Calculated properties

[r²SCAN+U] MnFeF5 (space group C2/c, monoclinic): mass per unit volume = 3.71 g/cc, decomposition energy ΔE_d (compound minus competing phases) = 17 meV/atom
[r²SCAN+rVV10] Bi3NbO5 (space group P-1, triclinic): mass per unit volume = 8.63 g/cc, decomposition energy ΔE_d (compound minus competing phases) = 54 meV/atom, atomisation energy per atom = 4.95 eV atom⁻¹, DOS at the Fermi level = 0.08 per eV per atom
[r²SCAN] Sr2RhSe3F (space group Pc, monoclinic): mass per unit volume = 5.34 g/cc, decomposition energy ΔE_d (compound minus competing phases) = 75 meV/atom, atomisation energy per atom = 4.53 eV atom⁻¹
[r²SCAN] AgMg2(PO4)2 (space group I4cm, tetragonal): mass per unit volume = 3.04 g/cc, decomposition energy ΔE_d (compound minus competing phases) = 45 meV/atom, atomisation energy per atom = 5.09 eV atom⁻¹